DFT results

- Ge–O bond cleavage in GeH(GeH3)2–OH (germanium cluster model) by H3PO4 in aqueous solution, with 3 extra explicit water molecules and 1 M etchant, via an associative route: PBE0-D3(BJ)/SMD//B3LYP-D4 (remark: this method missed its lab check) reactant-complex free energy at 25 °C, referenced to the free reactants 8.0 kJ mol⁻¹, free energy of the adduct intermediate relative to the isolated reactants at 25 °C 11.1 kJ mol⁻¹, G_rel of the product complex (25 °C, reference: infinitely separated reactants) -11.9 kJ mol⁻¹
- second transition state in the aqueous cleavage of the Si-N bond of SiCl(OH)2-NHSiH3 (a cluster model of nitride with leftover Cl) by water (helped by H3PO4), 3 further explicit waters, etchant at 1 mol/L, associative path; at this point: 2 H transfers: B3LYP-D4/C-PCM length of the Si–N bond to the leaving group 1.787 Å, imag. freq. (abs. value) 923 1/cm